First-principles data

Within r²SCAN, Si-site P complexed with H in the vicinity of the interface between SiO2 and basal-plane 4H-SiC (0.8 Å into the 4H-SiC from interface 1, the Si face, (0001), of 4H-SiC against SiO2) (remark: one site in one model; not checked against measurements) is found to have a binding energy (positive if bound) relative to interstitial H 7.0 Å into the 4H-SiC (Fermi level at the VBM of 4H-SiC) of 1.65 eV and a binding energy (positive if bound) relative to interstitial H 7.0 Å into the 4H-SiC (Fermi level at mid-gap of 4H-SiC) of 2.54 eV.